Simulation summary

compound  symmetry  system  functional  remark  maximum magnetic moment per atomic site [μ_B]  minimum local magnetic moment (negative if antiparallel to the largest) [μ_B]  sum of local magnetic moments per 7-atom cell [μ_B]
iridium  Fm-3m  isolated [111] wire in vacuum, 0.44 nm in diameter,, 7 atoms/cell  PBEsol on rescaled r²SCAN geometries  another spin state competes  1.41  0.41  7.34